Computed values

[transition-state theory on optB88-vdW//r²SCAN+rVV10] bare W(110), reaction HfCl4 → HfCl3* + Cl* at a full inhibitor layer of diethyl sulfide (bound by Et2S → C2H5S* + C2H5*; 2.7 per nm²), less one molecule per cell,, 1.48 nm² cell, gas at 10 Pa (remark: not checked against measurements; the product can fall back, so it assumes a further step that takes 1 s; with estimated vibrations): log10 of the net rate per site in s⁻¹, ignoring competing reactions (150 °C) = -3.2, log10 of the net rate per site in s⁻¹, ignoring competing reactions (250 °C) = -2.5, log10 of the net rate per site in s⁻¹, ignoring competing reactions (350 °C) = -2.0
[transition-state theory on rev-vdW-DF2//r²SCAN+rVV10] bare (0001) face of ruthenium, reaction Hf(NMe2)4 → Hf(NMe2)3* + NMe2* (Hf(NMe2)4 = tetrakis(dimethylamido)hafnium) at a full inhibitor layer of ethanethiol (bound by EtSH → C2H5S* + ½ H2; 6.3 per nm²), 1.57 nm² cell, gas at 10 Pa (remark: not checked against measurements; a structure isn't fully relaxed; from a constrained structure, not a true saddle; the final products' energy is unknown; with estimated vibrations): log10 of the net rate per site in s⁻¹, ignoring competing reactions (150 °C) = -58.1, log10 of the net rate per site in s⁻¹, ignoring competing reactions (250 °C) = -48.3, log10 of the net rate per site in s⁻¹, ignoring competing reactions (350 °C) = -41.6
[transition-state theory on ωB97M-V//r²SCAN+rVV10] amorphous Al2O3 with 7.2 OH per nm², reaction [C4H10O3Si]H* + MoO2Cl2 → [C4H10O3Si]MoO2Cl* + HCl at a full inhibitor layer of butyltrihydroxysilane (bound by Si(nBu)(OH)3 + OH* → SiC4H11O3* + H2O; 3.6 per nm²), 1.11 nm² cell, gas at 10 Pa (remark: not checked against measurements; an unconfirmed saddle; one patch of a glass that a learned potential made; the slab has a lower form; with estimated vibrations): log10 of the net rate per site in s⁻¹, ignoring competing reactions (250 °C) = 0.2, log10 of the net rate per site in s⁻¹, ignoring competing reactions (400 °C) = 0.1, log10 of the net rate per site in s⁻¹, ignoring competing reactions (550 °C) = 0.1
[transition-state theory on r²SCAN+rVV10] amorphous SiO2 with 4.1 OH per nm², reaction [C4H7O2]* + Hf(NMe2)4 → NMe2* + [C4H7O2]Hf(NMe2)3 (Hf(NMe2)4 = tetrakis(dimethylamido)hafnium) at a full inhibitor layer of butanoic acid (bound by nPrCOOH + OH* → C4H7O2* + H2O; 3.4 per nm²), less one molecule per cell,, 1.45 nm² cell, gas at 10 Pa (remark: not checked against measurements; a higher saddle may lie on the way; an unconfirmed saddle; one patch of a glass that a learned potential made; the by-product is still bonded; the slab has a lower form; with estimated vibrations): log10 of the net rate per site in s⁻¹, ignoring competing reactions (150 °C) = -9.1, log10 of the net rate per site in s⁻¹, ignoring competing reactions (250 °C) = -8.4, log10 of the net rate per site in s⁻¹, ignoring competing reactions (350 °C) = -7.9